PbP2O6F2 (space group P-3) / rev-vdW-DF2 / me* 1.20 m_e
Se2S (space group P1), -3.6% (001) biaxial strain, out-of-plane dimension fixed / LDA / me* 0.38 m_e